Q: What does r2SCAN give for ZrNbB4 [Immm]?
A: The absorption of a small sphere in water (400 to 700 nm) is 19 μm²/μm³ and the absorption of a small sphere in water (700 to 1350 nm) is 5.0 μm²/μm³.

Task: estimate the r2SCAN result for Y4Pd3Pt [Pm].
Answer: absorption of a small sphere in water (400 to 700 nm) 21 μm²/μm³ and absorption of a small sphere in water (700 to 1350 nm) 6.7 μm²/μm³

Task: estimate the r2SCAN result for Ba3In5Pd6 [#71].
Answer: absorption of a small sphere in water (400 to 700 nm) 24 μm²/μm³ and absorption of a small sphere in water (700 to 1350 nm) 6.2 μm²/μm³

Q: What does r2SCAN+rVV10 give for La4Sb2AsSe [P2/m]?
A: The absorption of a small sphere in water (400 to 700 nm) is 11 μm²/μm³ and the absorption of a small sphere in water (700 to 1350 nm) is 3.7 μm²/μm³.

Task: estimate the r2SCAN result for Pd8Zn3P2 [Cmmm].
Answer: absorption of a small sphere in water (400 to 700 nm) 19 μm²/μm³ and absorption of a small sphere in water (700 to 1350 nm) 4.5 μm²/μm³

Task: estimate the r2SCAN result for Cu2Ge4Y3 [#12].
Answer: absorption of a small sphere in water (400 to 700 nm) 16 μm²/μm³ and absorption of a small sphere in water (700 to 1350 nm) 5.5 μm²/μm³

Task: estimate the r2SCAN result for ScAl3 [I4/mmm].
Answer: absorption of a small sphere in water (400 to 700 nm) 12 μm²/μm³ and absorption of a small sphere in water (700 to 1350 nm) 5.0 μm²/μm³

Task: estimate the r2SCAN result for MnRhRuZn [#216].
Answer: absorption of a small sphere in water (400 to 700 nm) 11 μm²/μm³ and absorption of a small sphere in water (700 to 1350 nm) 3.4 μm²/μm³

Q: What does r2SCAN give for Ag4Pd5Zn [#123]?
A: The absorption of a small sphere in water (400 to 700 nm) is 22 μm²/μm³ and the absorption of a small sphere in water (700 to 1350 nm) is 6.4 μm²/μm³.

Q: What does r2SCAN give for AgAl6Ga8 [#147]?
A: The absorption of a small sphere in water (400 to 700 nm) is 5.6 μm²/μm³ and the absorption of a small sphere in water (700 to 1350 nm) is 1.5 μm²/μm³.

Task: estimate the r2SCAN result for Mg2AgAl3 [P63/mmc].
Answer: absorption of a small sphere in water (400 to 700 nm) 7.7 μm²/μm³ and absorption of a small sphere in water (700 to 1350 nm) 2.3 μm²/μm³

Task: estimate the r2SCAN result for Pd6Ag5Al [Cmmm].
Answer: absorption of a small sphere in water (400 to 700 nm) 22 μm²/μm³ and absorption of a small sphere in water (700 to 1350 nm) 5.1 μm²/μm³

Task: estimate the r2SCAN result for LiPd6Bi [P4/mmm].
Answer: absorption of a small sphere in water (400 to 700 nm) 14 μm²/μm³ and absorption of a small sphere in water (700 to 1350 nm) 3.4 μm²/μm³

Task: estimate the r2SCAN+U result for O9ScSr3V2 [#164].
Answer: absorption of a small sphere in water (400 to 700 nm) 3.6 μm²/μm³ and absorption of a small sphere in water (700 to 1350 nm) 2.5 μm²/μm³

Task: estimate the r2SCAN result for Ta2Ni5 [Ibam].
Answer: absorption of a small sphere in water (400 to 700 nm) 10 μm²/μm³ and absorption of a small sphere in water (700 to 1350 nm) 3.5 μm²/μm³

Task: estimate the r2SCAN result for Au4Ba2In3Sb [#115].
Answer: absorption of a small sphere in water (400 to 700 nm) 23 μm²/μm³ and absorption of a small sphere in water (700 to 1350 nm) 5.0 μm²/μm³